First-principles data

Compound; Symmetry; System; Method; Remark; Result
low quartz (silicon dioxide); -; Al substituting for Si paired with C substituting for O, charge +3, atom: O with 1 C at 1.12 Å, part of the defect; PBEsol ΔSCF on r2SCAN geometries; "such values missed their lab check; less sure, as charge may have moved towards the hole"; core-level O 1s binding-energy shift (relative to the perfect crystal) 6.10 eV
OH/H-terminated Si0.5Ge0.5(100) (OH on Si and H on Ge of each dimer, alternating sides along the row); -; "O atom (in C2H4O2; bonded to C, and to Si of the surface) of reacted acetic acid (inserted into a surface Ge-Si bond), 0.82 nm⁻² coverage"; HSE06 ΔSCF on r2SCAN+rVV10 geometries; "not checked against measurements; one random arrangement of the alloy; other products may be lower"; core-level O 1s binding-energy shift (relative to O bonded to C in gaseous AcOH) -1.96 eV
amorphous In-Ga-Zn oxide (In:Ga:Zn = 10:1:1); -; "O atom (neighbours Zn at 2.00 Å (which has 4 O), Zn at 2.08 Å (5 O), In at 2.11 Å (4 O), In at 2.15 Å (4 O); 2.41 Å from the defect) at an O vacancy holding one H (charge +1; as H on metal; the missing O was bonded to 4 In; nearest metals In at 2.2 Å, In at 2.2 Å, In at 2.5 Å, In at 3.1 Å and Zn at 3.4 Å)"; LAK ΔSCF on r2SCAN geometries; "not checked against measurements; a learned potential made the glass; without the cell's charged background, about 0.2 eV higher per unit of positive charge"; core-level O 1s binding-energy shift (relative to its element's mean in the defect-free film) 0.59 eV
bare RuAl(110); -; O atom (bonded to Mo, and to Al and Ru of the surface) of intact adsorbed MoO2Cl2, coverage 1.00 per nm²; r2SCAN ΔSCF on r2SCAN+rVV10 geometries; "not checked against measurements; partly dissociated, with a bond stretched by over 18%; at best metastable, as a reacted form is lower"; "core-level O 1s binding-energy shift (relative to O bonded to Mo in gaseous MoO2Cl2, after adding the adsorbate-free surface's work function) -3.52 eV; initial-state part of the O 1s shift (relative to O bonded to Mo in gaseous MoO2Cl2, after adding the adsorbate-free surface's work function) -0.74 eV; final-state (screening) part of the O 1s shift (relative to O bonded to Mo in gaseous MoO2Cl2, after adding the adsorbate-free surface's work function) -2.78 eV"
a-In–Ga–Zn–O with cation ratio In:Ga:Zn = 5:1:3; -; "O atom (of a hydroxyl; neighbours Ga at 1.84 Å (which has 4 O), Zn at 2.14 Å (5 O), In at 2.28 Å (4 O); H at 1.026 Å; 1.03 Å from the defect) at interstitial H (charge -1; as a hydroxyl; nearest metals Ga at 2.4 Å, Ga at 2.6 Å, Zn at 2.6 Å, In at 2.7 Å and In at 2.8 Å)"; r2SCAN ΔSCF; "a learned potential made the glass; it may ionize in a larger cell; metals trap two of the electrons, and in HSE06 such forms are almost never as stable as charge +1; includes a lasting rearrangement of the glass; without the cell's charged background, about 0.2 eV higher per unit of positive charge"; core-level O 1s binding-energy shift (relative to its element's mean in the defect-free film) 1.82 eV
(001)-oriented monoclinic ZrO2 on amorphous SiO2; -; "O atom (bonded to 2 Si at 1.62 Å with an angle of 131°; 6.7 Å into the amorphous SiO2 from the interface) in a stack"; PBEsol ΔSCF on HSE06 geometries; "atoms' shifts narrowly missed their lab check; one small model of the interface; includes this model's interface dipole"; "core-level O 1s binding-energy shift (relative to the mean line inside the monoclinic ZrO2) 1.91 eV; initial-state part of the O 1s shift (relative to the mean line inside the monoclinic ZrO2) -0.02 eV; final-state (screening) part of the O 1s shift (relative to the mean line inside the monoclinic ZrO2) 1.93 eV"
a-In–Ga–Zn–O with cation ratio In:Ga:Zn = 2:2:1; -; "O atom (of a hydroxyl; neighbours Zn at 2.05 Å (which has 4 O), In at 2.21 Å (5 O), Zn at 2.21 Å (5 O); H at 0.986 Å; 0.99 Å from the defect) at interstitial H (charge -1; as a hydroxyl; nearest metals Zn at 2.5 Å, In at 2.7 Å, In at 2.8 Å, Ga at 2.9 Å and Zn at 2.9 Å)"; LAK ΔSCF on r2SCAN geometries; "a learned potential made the glass; it may ionize in a larger cell; metals trap two of the electrons, and in HSE06 such forms are almost never as stable as charge +1; includes a lasting rearrangement of the glass; without the cell's charged background, about 0.2 eV higher per unit of positive charge"; core-level O 1s binding-energy shift (relative to its element's mean in the defect-free film) 1.47 eV
In-Ga-O in the amorphous phase (In:Ga at. ratio 3:1); -; "O atom (neighbours Ga at 1.82 Å (which has 4 O), In at 2.05 Å (5 O), In at 2.22 Å (7 O); 2.52 Å from the defect) at an O vacancy holding two H (charge 0; as two H on metals; the missing O was bonded to 1 In and 2 Ga; nearest metals Ga at 1.8 Å, In at 2.2 Å, Ga at 2.5 Å, Ga at 2.9 Å and Ga at 3.5 Å)"; r2SCAN ΔSCF; "not checked against measurements; a learned potential made the glass"; core-level O 1s binding-energy shift (relative to its element's mean in the defect-free film) -0.20 eV
(0001) GaN capped with Al2O3; -; "O atom (bonded to 3 Al at 1.72 to 2.00 Å; 1.9 Å from the defect's centre; 2.9 Å into the amorphous Al2O3 from the interface at the N face (000-1) of GaN) at interstitial H (charge +1; 3.5 Å into the amorphous Al2O3 from the interface at the N face (000-1) of GaN) in a stack"; r2SCAN ΔSCF on HSE06 geometries; "atoms' shifts narrowly missed their lab check; one small model of the interface; the glass has partly ordered; includes a wider rearrangement of the stack"; core-level O 1s binding-energy shift (relative to the same atom without the defect) 0.63 eV
hydroxylated α-Al2O3(0001), with 15.3 bridging OH per nm²; -; "O atom (in C6H15O3Si; bonded to C and Si; accepting an H bond from O; one of 3 alike) of the adsorbed product of the step O-H* + Si(OEt)4 → O-Si(OEt)3* + EtOH, coverage 0.73 per nm²"; PBEsol ΔSCF on r2SCAN+rVV10 geometries; "not checked against measurements; the product may have lower forms"; core-level O 1s binding-energy shift (relative to O bonded to C and Si in gaseous Si(OEt)4) -0.73 eV
a-In–Ga–Zn–O with cation ratio In:Ga:Zn = 4:2:3; -; "O atom (of a hydroxyl; neighbours Zn at 2.03 Å (which has 4 O), Zn at 2.05 Å (5 O), In at 2.26 Å (5 O); H at 0.979 Å; 0.98 Å from the defect) at interstitial H (charge +1; as a hydroxyl; nearest metals Zn at 2.3 Å, Zn at 2.4 Å, Zn at 2.4 Å, In at 2.5 Å and Ga at 3.0 Å)"; LAK ΔSCF on r2SCAN geometries; "a learned potential made the glass; without the cell's charged background, about 0.2 eV higher per unit of positive charge"; core-level O 1s binding-energy shift (relative to its element's mean in the defect-free film) 1.75 eV
amorphous In-Ga-Zn oxide (In:Ga:Zn = 2:3:1); -; "O atom (neighbours Ga at 1.79 Å (which has 4 O), Zn at 1.91 Å (4 O), In at 2.16 Å (4 O); 3.14 Å from the defect) at an O vacancy holding one H (charge -1; as H on metal; the missing O was bonded to 1 In and 2 Ga; nearest metals Ga at 1.8 Å, Ga at 1.8 Å, In at 2.1 Å, Ga at 3.6 Å and Ga at 3.6 Å)"; r2SCAN ΔSCF; "not checked against measurements; a learned potential made the glass; it may ionize in a larger cell; metals trap two of the electrons, and in HSE06 such forms are almost never as stable as charge +1; without the cell's charged background, about 0.2 eV higher per unit of positive charge"; core-level O 1s binding-energy shift (relative to its element's mean in the defect-free film) -0.60 eV
bare TiO2 anatase (101) surface; -; O atom (bonded to Mo, and to Ti of the surface) of intact adsorbed MoO2Cl2, 0.86 nm⁻² coverage; PBEsol ΔSCF on r2SCAN+rVV10 geometries; "not checked against measurements; partly dissociated, with a bond stretched by over 18%"; core-level O 1s binding-energy shift (relative to O bonded to Mo in gaseous MoO2Cl2) -2.11 eV
Al2O3 on Ge(001); -; "O atom (bonded to 2 Al at 1.67 to 1.69 Å with an angle of 123°; 6.3 Å into the amorphous Al2O3 from the interface) in a stack"; r2SCAN ΔSCF on HSE06 geometries; "atoms' shifts narrowly missed their lab check; one small model of the interface"; core-level O 1s binding-energy shift (relative to the mean line inside the amorphous Al2O3) -1.08 eV
monoclinic hafnia; -; Ru in an interstitial position, charge 0, atom: O with 1 Ru at 2.08 Å and 3 Hf at 2.08 to 2.21 Å, 2.1 Å from the defect; PBEsol ΔSCF on r2SCAN geometries; such values missed their lab check; "core-level O 1s binding-energy shift (relative to the same site in the perfect crystal) 0.54 eV; core-level O 1s binding-energy shift (relative to the mean over O's sites in the perfect crystal) 0.30 eV"
amorphous Ga2O3; -; "O atom (neighbours Ga at 1.84 Å (which has 4 O), Ga at 1.90 Å (5 O), Ga at 1.91 Å (5 O); 3.94 Å from the defect) at an O vacancy holding two H (charge 0; as two H on metals; the missing O was bonded to 3 Ga; nearest metals Ga at 1.7 Å, Ga at 1.9 Å, Ga at 2.1 Å, Ga at 2.9 Å and Ga at 3.2 Å)"; r2SCAN ΔSCF; "not checked against measurements; a learned potential made the glass"; core-level O 1s binding-energy shift (relative to its element's mean in the defect-free film) 0.24 eV
amorphous form of InGaZnO4; -; "O atom (neighbours Ga at 1.79 Å (which has 4 O), Ga at 1.80 Å (4 O); 2.88 Å from the defect) at an O vacancy holding one H (charge -1; as H on metal; the missing O was bonded to 1 In, 1 Ga and 1 Zn; nearest metals Zn at 2.0 Å, In at 2.1 Å, Ga at 2.2 Å, Ga at 2.6 Å and Ga at 2.9 Å)"; r2SCAN ΔSCF; "not checked against measurements; a learned potential made the glass; it may ionize in a larger cell; metals trap two of the electrons, and in HSE06 such forms are almost never as stable as charge +1; without the cell's charged background, about 0.2 eV higher per unit of positive charge"; core-level O 1s binding-energy shift (relative to its element's mean in the defect-free film) -0.46 eV
In-Zn-O in the amorphous phase (In:Zn at. ratio 1:3); -; "O atom (of a hydroxyl; neighbours Zn at 2.09 Å (which has 4 O), Zn at 2.13 Å (5 O), In at 2.19 Å (6 O); H at 0.976 Å; 0.98 Å from the defect) at interstitial H (charge -1; as a hydroxyl; nearest metals Zn at 2.3 Å, Zn at 2.5 Å, Zn at 2.6 Å, In at 2.7 Å and Zn at 3.0 Å)"; HSE06 ΔSCF on r2SCAN geometries; "a learned potential made the glass; it may ionize in a larger cell; metals trap two of the electrons, and in HSE06 such forms are almost never as stable as charge +1; without the cell's charged background, about 0.2 eV higher per unit of positive charge"; core-level O 1s binding-energy shift (relative to its element's mean in the defect-free film) 1.75 eV
half-monolayer (2×1) phase of O in triply coordinated sites on Mo(110); -; O atom (bonded to C) of intact adsorbed tricarbonyl(1,3-cyclohexadiene)ruthenium, 0.89 nm⁻² coverage; r2SCAN ΔSCF on r2SCAN+rVV10 geometries; "not checked against measurements; at best metastable, as a reacted form is lower"; "core-level O 1s binding-energy shift (relative to O bonded to C in gaseous Ru(chd)(CO)3, after adding the adsorbate-free surface's work function) -1.15 eV; initial-state part of the O 1s shift (relative to O bonded to C in gaseous Ru(chd)(CO)3, after adding the adsorbate-free surface's work function) 0.95 eV; final-state (screening) part of the O 1s shift (relative to O bonded to C in gaseous Ru(chd)(CO)3, after adding the adsorbate-free surface's work function) -2.10 eV"
HfO2/SiO2 on Si(001) (model 2); -; "O atom (bonded to 2 Si at 1.64 to 1.65 Å with an angle of 152°; 1.6 Å from the defect's centre; 0.1 Å into the Si from the Si/SiO2 interface at the channel's lower face) at a Si dangling bond (backed by two Si and one O) (charge 0; spin moment 1 μB; 0.6 Å into the Si from the Si/SiO2 interface at the channel's lower face) in a stack"; HSE06 ΔSCF; "atoms' shifts narrowly missed their lab check; one small model of the interface; the mean of any spin-split line"; core-level O 1s binding-energy shift (relative to the same atom without the defect) -0.08 eV
bixbyite yttria; -; H in an interstitial position, charge +1, atom: O with 1 H at 0.99 Å, 4 Y at 2.36 to 2.68 Å and 1 O at 2.74 Å, 1.0 Å from the defect; r2SCAN ΔSCF; "such values missed their lab check; r2SCAN's shift here is within 25% of that measured for like bonds"; "core-level O 1s binding-energy shift (relative to the perfect crystal) 2.80 eV; initial-state part of the O 1s shift (relative to the perfect crystal) 2.08 eV; final-state (screening) part of the O 1s shift (relative to the perfect crystal) 0.72 eV"
Al2O3 (amorphous) on MoS2 (monolayer); -; "O atom (bonded to 2 Al at 1.71 to 1.87 Å with an angle of 90°; 0.0 Å from the defect's centre; 1.3 Å into the amorphous Al2O3 from the interface) at an O dangling bond (backed by one Al) (charge -1; 1.3 Å into the amorphous Al2O3 from the interface) in a stack"; r2SCAN ΔSCF on HSE06+D3(BJ) geometries; "atoms' shifts narrowly missed their lab check; one small model of the interface"; core-level O 1s binding-energy shift (relative to the mean line inside the amorphous Al2O3 without the defect) -2.51 eV
cubic indium(III) oxide; -; Pd substituting for In, charge +1, on the In site with 6 O at 2.18 Å, atom: O with 1 Pd at 2.03 Å and 3 In at 2.19 to 2.26 Å, 2.0 Å from the defect; r2SCAN ΔSCF; such values missed their lab check; "core-level O 1s binding-energy shift (relative to the perfect crystal) 0.56 eV; initial-state part of the O 1s shift (relative to the perfect crystal) 0.93 eV; final-state (screening) part of the O 1s shift (relative to the perfect crystal) -0.37 eV"
β-silicon nitride; P63/m, no. 176; P substituting for Si paired with O in an interstitial position, charge -1, atom: O with 1 P at 1.49 Å, part of the defect; PBEsol ΔSCF on r2SCAN geometries; such values missed their lab check; core-level O 1s binding-energy shift (relative to O on N's site at charge +1) -4.39 eV
Ga-Zn-O in the amorphous phase (Ga:Zn at. ratio 1:1); -; "O atom (neighbours Ga at 1.87 Å (which has 4 O), Ga at 1.89 Å (4 O), Zn at 1.90 Å (4 O); 2.84 Å from the defect) at an O vacancy holding one H (charge +1; as H on metal; the missing O was bonded to 3 Ga; nearest metals Ga at 1.7 Å, Ga at 2.0 Å, Ga at 2.7 Å, Zn at 3.2 Å and Zn at 3.2 Å)"; LAK ΔSCF on r2SCAN geometries; "not checked against measurements; a learned potential made the glass; without the cell's charged background, about 0.2 eV higher per unit of positive charge"; core-level O 1s binding-energy shift (relative to its element's mean in the defect-free film) 0.08 eV
a-In–Ga–Zn–O with cation ratio In:Ga:Zn = 5:1:6; -; O atom (neighbours Zn at 2.01 Å (which has 4 O), In at 2.14 Å (5 O), In at 2.23 Å (5 O), In at 2.32 Å (6 O)), pristine, quenched model 4; HSE06 ΔSCF on r2SCAN geometries; "not checked against measurements; a learned potential made the glass"; core-level O 1s binding-energy shift (relative to its element's mean in the defect-free film) -0.22 eV
pristine (010) facet of Pnma NiSi (smallest lattice constant b); -; O atom (bonded to C, and to Si of the surface) of intact adsorbed CF3COOH, 0.89 nm⁻² coverage; r2SCAN ΔSCF on r2SCAN+rVV10 geometries; "not checked against measurements; the thin slab distorts; the surface is metastable, as it has a lower form; at best metastable, as a reacted form is lower"; "core-level O 1s binding-energy shift (relative to O bonded to C in gaseous CF3COOH, after adding the adsorbate-free surface's work function) -2.84 eV; initial-state part of the O 1s shift (relative to O bonded to C in gaseous CF3COOH, after adding the adsorbate-free surface's work function) 0.32 eV; final-state (screening) part of the O 1s shift (relative to O bonded to C in gaseous CF3COOH, after adding the adsorbate-free surface's work function) -3.16 eV"
Si(100)-(2×1), with one F on each dimer atom; -; "O atom (in OH; bonded to H, and to Si of the surface; donating an H bond to O) of reacted H2O2 (split into 2 × OH (on Si)), coverage 0.85 per nm²"; PBEsol ΔSCF on r2SCAN+rVV10 geometries; "not checked against measurements; other products may be lower"; core-level O 1s binding-energy shift (relative to O bonded to H and O in gaseous H2O2) -3.20 eV
(001)-oriented monoclinic HfO2 on amorphous SiO2; -; "O atom (bonded to 1 Si at 1.66 Å and 1 Hf at 1.98 Å with an angle of 104°; 2.1 Å from the defect's centre; 0.7 Å into the amorphous SiO2 from the interface) at interstitial H (charge -1; 2.3 Å into the amorphous SiO2 from the interface) in a stack"; PBEsol ΔSCF on HSE06 geometries; "atoms' shifts narrowly missed their lab check; one small model of the interface; includes a wider rearrangement of the stack; atoms move off their sites; includes this model's interface dipole"; "core-level O 1s binding-energy shift (relative to the mean line inside the monoclinic HfO2 without the defect) -1.34 eV; initial-state part of the O 1s shift (relative to the mean line inside the monoclinic HfO2 without the defect) -1.87 eV; final-state (screening) part of the O 1s shift (relative to the mean line inside the monoclinic HfO2 without the defect) 0.53 eV"
SiO2 on polar GaN surfaces; -; "O atom (bonded to 1 H at 0.98 Å, 1 Si at 1.68 Å and 1 Ga at 1.92 Å; bonded to the added H; 2.9 Å into the amorphous SiO2 from the interface at the N face (000-1) of GaN) at interstitial H (charge +1; 3.6 Å into the amorphous SiO2 from the interface at the N face (000-1) of GaN) in a stack"; r2SCAN ΔSCF on HSE06 geometries; "atoms' shifts narrowly missed their lab check; one small model of the interface"; core-level O 1s binding-energy shift (relative to the same atom without the defect) 3.50 eV
wurtzite ZnO; P63mc; Li on Zn's site next to interstitial H, charge 0, atom: O with 1 H at 0.97 Å and 3 Zn at 2.04 Å, 1.0 Å from the defect; PBEsol ΔSCF on r2SCAN geometries; such values missed their lab check; core-level O 1s binding-energy shift (relative to the perfect crystal) 1.82 eV
TaN(001)/a-Al2O3/TaN(001) stack with 4.8 extra O atoms per nm²; -; "O atom (bonded to 1 Al at 1.75 Å and 1 Ta at 1.86 Å with an angle of 132°; 3.4 Å from the defect's centre; 2.0 Å into the amorphous Al2O3 from the electrode's outer plane) at an O vacancy (2.0 Å into the amorphous Al2O3 from the electrode's outer plane) in a stack"; r2SCAN ΔSCF; "atoms' shifts narrowly missed their lab check; one small model of the interface; the stack has a lower, rebuilt form; a lower structure may be missing; the shift's zero is unsure by a few tenths of an eV"; core-level O 1s binding-energy shift (relative to the mean line 3 to 5.5 Å from the metal in the amorphous Al2O3 without the defect) -1.13 eV